AlCu₅ (Cmmm) by r2SCAN -> elastic constant (C11) 183 GPa, elastic constant (C12) 139 GPa, elastic constant (C13) 141 GPa, elastic constant (C22) 184 GPa, elastic constant (C23) 141 GPa, elastic constant (C33) 183 GPa
Ga₃RhSr₄ (Pmm2) by r2SCAN -> elastic constant (C44) 21.8 GPa, elastic constant (C55) 17.1 GPa, elastic constant (C66) 24.5 GPa
ZrV2P (Cmcm) by r2SCAN -> elastic constant (C11) 303 GPa, elastic constant (C12) 111 GPa, elastic constant (C13) 114 GPa, elastic constant (C22) 307 GPa, elastic constant (C23) 92.9 GPa, elastic constant (C33) 334 GPa
Zn₅Mg₄Sc (P4/mmm) by r2SCAN -> elastic constant (C11) 76.5 GPa, elastic constant (C12) 54.4 GPa, elastic constant (C13) 53.5 GPa, elastic constant (C33) 75.9 GPa, elastic constant (C44) 57.7 GPa, elastic constant (C66) 57.4 GPa
PtMgSr (P4/nmm) by r2SCAN -> elastic constant (C11) 86.8 GPa, elastic constant (C12) 33.0 GPa, elastic constant (C13) 41.6 GPa, elastic constant (C33) 67.4 GPa, elastic constant (C44) 32.9 GPa, elastic constant (C66) 28.5 GPa
ZnPtCoHf (F-43m) by r2SCAN -> elastic constant (C11) 223 GPa, elastic constant (C12) 152 GPa, elastic constant (C44) 91.0 GPa
K₂NaCoC₆N₆ (P2₁/c) by r2SCAN -> elastic constant (C44) 8.5 GPa, elastic constant (C55) 5.9 GPa, elastic constant (C66) 11.3 GPa, elastic constant (C15) 0.3 GPa, elastic constant (C25) 1.6 GPa, elastic constant (C35) 0.0 GPa
C₁₀H₂₀Br₂GeS₄ (P2/c) by r²SCAN+rVV10 -> elastic constant (C44) 3.6 GPa, elastic constant (C55) 7.7 GPa, elastic constant (C66) 4.2 GPa, elastic constant (C15) 0.0 GPa, elastic constant (C25) 0.6 GPa, elastic constant (C35) -2.4 GPa
Y₂Se (P-3m1) by r²SCAN+rVV10 -> elastic constant (C11) 115 GPa, elastic constant (C12) 27.1 GPa, elastic constant (C13) 38.0 GPa, elastic constant (C33) 128 GPa, elastic constant (C44) 40.3 GPa, elastic constant (C14) -18.5 GPa
SnBa₂As₂ (P2₁/c) by r²SCAN+rVV10 -> elastic constant (C11) 64.6 GPa, elastic constant (C12) 26.1 GPa, elastic constant (C13) 14.7 GPa, elastic constant (C22) 60.4 GPa, elastic constant (C23) 18.1 GPa, elastic constant (C33) 87.4 GPa
Pa₂TeO₈ (C2/m) by r2SCAN -> elastic constant (C46) 27.5 GPa
K4OsO4 (C2/m) by r2SCAN -> elastic constant (C46) 1.8 GPa